DFT results

Zn5S4Te (#119), (100) slab, t_film = 5.8 Å
functional: LDA
surface energy γ: 0.59 J m⁻²

BiBaLi (#187), (11-20) slab, t_film = 7.3 Å
functional: r2SCAN
remark: doubtful: it includes the strain energy of another functional's geometry
surface energy γ: 0.69 J m⁻²

Fe2TiZrH2 (#38), (010) slab, t_film = 9.0 Å
functional: MACE-MPA-0 (machine-learned potential)
surface energy γ: 1.80 J m⁻²

β-Ga2O3, (100) slab, t_film = 6.0 Å
functional: PBEsol
surface energy γ: 0.56 J m⁻²

delafossite RhAgO2, (11-20) slab, t_film = 7.8 Å
functional: MACE-MPA-0 (machine-learned potential)
surface energy γ: 1.09 J m⁻²

hcp Mg (#194), (0001) slab, t_film = 7.7 Å
functional: LDA
remark: doubtful: it includes the strain energy of another functional's geometry
surface energy γ: 0.65 J m⁻²
experiment: Mg (P63/mmc): mean surface energy 0.79 J/m²

InGaAsBi (R3m), (11-20) surface, 13.2 Å film
functional: r2SCAN
surface energy γ: 0.46 J m⁻²

rutile TiO2 (#136), (110) slab, t_film = 13.0 Å
functional: PBE
remark: doubtful: it includes the strain energy of another functional's geometry
surface energy γ: 0.32 J m⁻²
experiment: TiO2 (rutile, P42/mnm): mean surface energy 2.2 J/m² (surface enthalpy)